Calculated properties

- Al₃Sc (Pm3̄m, #221), Cu₃Au-type, simple shear on the (110) plane in the [001] direction, other stress components relaxed: r2SCAN (remark: past the first instability in r2SCAN) elastic strain energy per atom at a shear strain of 24.5% 230.0 meV atom⁻¹, elastic strain energy per atom at a shear strain of 28% 287.9 meV atom⁻¹, elastic strain energy per atom at a shear strain of 31.5% 349.2 meV atom⁻¹, elastic strain energy per atom at a shear strain of 35% 414.6 meV atom⁻¹, elastic strain energy per atom at a shear strain of 38.5% 481.5 meV atom⁻¹
- hydroxylated α-cristobalite SiO₂(101) (single silanols, 4.9 OH/nm²), Si atom (in C4H13N2O3Si; bonded to O and 2 N, and to O of the surface) of the adsorbed product of the step O-SiH(NMe2)2* + O3 → O-Si(NMe2)2(OOOH)* (earlier: SiH(NMe2)3 binds at O-H and loses NMe2 as HNMe2), areal coverage of 0.61 per square nanometer: r2SCAN ΔSCF on r2SCAN+rVV10 geometries (remark: not checked against measurements; the product may have lower forms) Si 2p3/2 binding energy shift referenced to Si bonded to H and 3 N in gaseous SiH(NMe2)3 1.61 eV, initial-state part of the Si 2p3/2 shift (relative to Si bonded to H and 3 N in gaseous SiH(NMe2)3) 2.04 eV, final-state (screening) part of the Si 2p3/2 shift (relative to Si bonded to H and 3 N in gaseous SiH(NMe2)3) -0.43 eV
- (1̄11)-oriented monoclinic ZrO₂ after surface hydroxylation (4.5 × 10¹⁴ OH/cm² in bridging sites), C atom (bonded to 2 H, N and C) of intact adsorbed (3-aminopropyl)triethoxysilane, areal coverage of 0.75 per square nanometer: r2SCAN ΔSCF on r2SCAN+rVV10 geometries (remark: its lab check passed, but had no case like this; a bond of the surface opens) BE(C 1s) relative to E_vac of the surface prior to adsorption (single-line experimental calibration) 290.58 eV
- Ti (P6₃/mmc, #194), Pb replacing Ti at the peak of the γ-surface path for a 1/3[1̄21̄0] displacement on (101̄0): r2SCAN (remark: not checked against measurements; this method probably overstates the magnetism) E_seg at the site nearest the fault plane, negative for binding -0.252 eV, ΔE_seg (most favorable site near the fault, negative = segregation favored) -0.424 eV
- the reaction HCOOH* → CHOH* + O* on Ru(10-15) precovered with 5.9 C2H5 per nm², 1.35 nm² cell: harmonic transition-state theory on r2SCAN+rVV10//rev-vdW-DF2 (remark: the same calculation in rev-vdW-DF2 missed its lab check on clean surfaces' barriers; the layer has a lower arrangement that the search missed; the layer rearranges into a higher form than its reference, and a lower one may exist; the search may have missed a lower arrangement of the layer) log10(s_r) at 300 °C, with s_r the reactive sticking coefficient without blocking by the layer -7.5
- NH₂O⁻ attack on a SiH₃-GeH₃ cluster representing SiGe with Si–Ge bond rupture in aqueous medium, associative pathway, 3 additional explicit waters, etchant concentration 1 mol/L: ωB97M-V/C-PCM//B3LYP-D4 (remark: this method missed its lab check; the change with temperature is unreliable; ωB97M-V's barriers for Ge and SiGe are far above those from measured etch rates) log10 of the pseudo-first-order Eyring rate constant per bond in s⁻¹ at 80 °C and 1 mol/L etchant 5.9
- HCl* dissociation into Cl* and H* on F-precovered, Si-terminated tetragonal WSi₂(112) (12.1 F/nm²), slab area 1.24 × 10⁻¹⁴ cm² per cell: harmonic transition-state theory on RPBE//rev-vdW-DF2 (remark: the surface itself rearranges; the layer has a lower arrangement that the search missed; the layer rearranges into a higher form than its reference, and a lower one may exist; the search may have missed a lower arrangement of the layer; may include a further rebuilding of the surface; the saddle is mainly another motion than the bond's breaking) log10(k_f/s⁻¹) at 200 °C -1.1, log10(k_f/s⁻¹) at 300 °C 1.2, log10(k_f/s⁻¹) at 400 °C 2.8
- the transition state of the gas-phase protolysis SiHCl(NH2)2 + NH3 → SiH(NH2)3 + HCl, singlet path, step 2 of 2: ωB97X-D3(BJ) absolute value of the imaginary frequency 494 cm-1, sum of Hirshfeld charges on the atoms of the first reactant -0.18 e
- TiN(111), with a full layer of F in the places of the next N, recoil ejection of N from the surface, T = 0 K, cell area A = 0.93 nm², E_recoil = 17.59 eV, outward and ⊥ surface, N bound to 6 substrate Ti atoms, height −2.45 Å relative to the topmost atom, single trajectory: r2SCAN molecular dynamics atomic-sphere magnetic moment of the N at t = 37.02 fs 1.47 μ_B, atomic-sphere magnetic moment of the N at t = 48.81 fs 1.73 μ_B, atomic-sphere magnetic moment of the N at t = 60.76 fs 1.85 μ_B, atomic-sphere magnetic moment of the N at t = 77.08 fs 1.90 μ_B
- an extra Mo atom in amorphous SiO2 of ordinary density, built by bond switching, charge +2, Fermi level at mid-gap, mean over cells' lowest sites: PBEsol on r2SCAN geometries (remark: not checked against measurements; the glass is a bond-switching model) solution energy relative to bulk Mo 6.03 eV, E_sol (ref. free Mo atom) -1.09 eV
- reaction RhCl3* → RhCl2* + Cl* on Si-terminated MnP-type RhSi(011) (axes b < a < c) precovered with 7.6 Cl per nm², slab area 1.58 × 10⁻¹⁴ cm² per cell: optB88-vdW//rev-vdW-DF2 (remark: the same calculation in rev-vdW-DF2 missed its lab check on clean surfaces' barriers; the layer rearranges into a higher form than its reference, and a lower one may exist) TS energy shift, covered minus clean surface, gas-referenced 2.08 eV
- Si substituting for Zr in amorphous Ru₅₀Zr₅₀, mean across local environments, one per site: PBEsol on r2SCAN geometries (remark: not checked against measurements; a learned potential made the glass; only 1 site gave a value) substitutional formation energy referenced to bulk Si and bulk Zr 0.25 eV
- gaseous GeH3(SiMe3), name: (trimethylsilyl)germane: binary-encounter-Bethe (BEB) theory on G0W0 levels//ωB97X-D3(BJ) (remark: not checked against measurements) total electron impact ionisation cross-section at 70 eV 18.2 Å², total electron impact ionisation cross-section at 100 eV 17.1 Å², total electron impact ionisation cross-section at 200 eV 12.9 Å², total electron impact ionisation cross-section at 500 eV 7.29 Å², total electron impact ionisation cross-section at 1000 eV 4.35 Å²
- AlN, Mn_Al, charge +2, spin 1, about C3v symmetry, nucleus: Al with 4 N at 1.86 to 1.98 Å, 3.15 Å from the atom with the most spin, mean of 6 alike: HSE06 e²qQ/h of ²⁷Al 8.68 MHz, EFG asymmetry parameter η 0.30, N↑ − N↓ in the atom's Voronoi cell 0.006 electrons, site-projected net spin of s character (PAW sphere) 0.002 electrons, spin-up minus spin-down p occupation in the atom's PAW sphere 0.003 electrons
- amorphous In-Ga-Zn oxide (In:Ga:Zn = 3:2:1), O atom (bonded to 2 In and 1 Ga; 1.54 Å from the defect) at interstitial H (charge -1; as a hydroxyl; nearest metals Ga at 2.4 Å, Ga at 2.5 Å, Zn at 2.5 Å, In at 2.7 Å and In at 2.7 Å): LAK on r2SCAN geometries (remark: such values missed their lab check; a learned potential made the glass; it may ionize in a larger cell; metals trap two of the electrons, and in HSE06 such forms are almost never as stable as charge +1) ¹⁷O quadrupole coupling C_Q (eQV_zz/h) 3.65 MHz
- water attack on cluster-modeled SiGe (Si(GeH₃)(OH)F-GeH₃) with Si-Ge bond rupture in aqueous solution, associative route in pure H₂O, 3 explicit waters in addition to the reactants: ωB97M-V/SMD//B3LYP-D4 (remark: this method missed its lab check; ωB97M-V's barriers for Ge and SiGe are far above those from measured etch rates) gas-phase electronic contribution to the activation free energy at 25 °C 46.1 kJ/mol, continuum solvation correction ΔΔG_solv to the free-energy barrier at 25 °C -30.3 kJ/mol, ZPE correction to the activation free energy at 25 °C 5.6 kJ/mol, thermal enthalpy contribution to ΔG‡ at 25 °C -3.2 kJ/mol, entropy term (-TΔS) of the free energy barrier at 25 °C 51.4 kJ/mol
- hexagonal La₂O₃ (P3̄m1, #164), Hf_La-V_O pair, charge +1, on the O site with 6 La at 2.73 Å, atom: Hf with 5 O at 2.04 to 2.20 Å, part of the defect: r2SCAN ΔSCF (remark: such values missed their lab check, which had only other elements; the frozen core may make Hf's shifts 10 to 20% too large) Hf 4f initial-state CLS vs. Hf_La (q = +1) 0.00 eV
- sublimation Au2(C10H17N2)2(s) → Au2(C10H17N2)2(g) (C10H17N2 has SMILES CC1(C)CC2CC(C)(C)[N-]C2=N1), molecular solid, SG Pbca, 4 f.u./cell: rev-vdW-DF2 (remark: this method missed its lab check on differences between like compounds) ΔE_ZPE (gas minus crystal) -0.2 kJ/mol
- orthorhombic Sb₂Se₃, Ca_Sb, 4c site, 6-fold coordinated by selenium, average site–Se distance 2.95 Å: r2SCAN+rVV10 nearest-neighbor Ca-Se distance (charge state +1) 2.91 Å, magnitude of the Ca displacement from its lattice site for defect charge +1 0.66 Å, nearest-neighbor Ca-Se distance (charge state -1) 2.92 Å, magnitude of the Ca displacement from its lattice site for defect charge -1 0.31 Å
- amorphous Ga-Zn oxide (Ga:Zn = 2:1), O atom (bonded to 3 Ga; 3.27 Å from the defect) at interstitial H (charge +1; as a hydroxyl; nearest metals Ga at 2.4 Å, Zn at 2.5 Å, Zn at 2.6 Å, Ga at 2.7 Å and Ga at 3.0 Å): r2SCAN (remark: such values missed their lab check; a learned potential made the glass; includes a lasting rearrangement of the glass) ¹⁷O quadrupole coupling C_Q (eQV_zz/h) 5.60 MHz, EFG asymmetry parameter η 0.07
- XeF2 adsorbed on hydroxylated bixbyite In2O3(111), with 3.4 bridging OH per nm², coverage 0.56 per nm², intact: r2SCAN+rVV10 (remark: at best metastable, as a reacted form is lower in r2SCAN+rVV10) total Bader charge summed over the adsorbate atoms, net of nuclear charge -0.04 e, adsorption-induced change in vacuum level, ΔE_vac 0.03 eV
- β-CSi, vanadium substituting for silicon, spin state with total moment 0 μB for defect charge +1 and 1 μB for defect charge 0: r2SCAN (remark: such values missed their lab check) relaxation energy in charge state +1, from the equilibrium geometry of charge state 0 0.31 eV, Huang–Rhys factor for lattice relaxation after the charge-state change 0 → +1, evaluated in charge state +1 3.5, effective phonon energy ħΩ in charge state +1, along the +1/0 configuration coordinate 80 meV, relaxation energy in charge state 0, from the equilibrium geometry of charge state +1 0.31 eV, Huang–Rhys factor for lattice relaxation after the charge-state change +1 → 0, evaluated in charge state 0 3.6, effective phonon energy ħΩ in charge state 0, along the +1/0 configuration coordinate 80 meV
- the gas-phase abstraction Cu(iPr-amd) + O → Cu(CH3CH(CH2)NC(CH3)NCH(CH3)CH3) + OH, iPr-amd: N,N'-diisopropylacetamidinate: transition-state theory with Eckart tunneling on PBE0-D3(BJ)//ωB97X-D3(BJ) (remark: not checked against measurements; in ωB97M-V at 300 °C it's limited by collisions, so only an upper bound; overstated, as the saddle lies below the reactants; the pair may be trapped as a complex) log10 of the high-pressure-limit rate constant (cm³ molecule⁻¹ s⁻¹) at 100 °C -9.2, log10 of the high-pressure-limit rate constant (cm³ molecule⁻¹ s⁻¹) at 200 °C -9.2, log10 of the high-pressure-limit rate constant (cm³ molecule⁻¹ s⁻¹) at 300 °C -9.1, log10 of the high-pressure-limit rate constant (cm³ molecule⁻¹ s⁻¹) at 400 °C -9.1
- wurtzite GaN, Tc on Ga's site, charge +1, spin 1/2, about Cs symmetry, nucleus: Ga with 4 N at 1.92 to 2.01 Å, 3.12 Å from the atom with the most spin: r2SCAN on HSE06 geometries ⁶⁹Ga quadrupolar coupling constant C_Q 22.6 MHz, N↑ − N↓ in the atom's Voronoi cell 0.013 electrons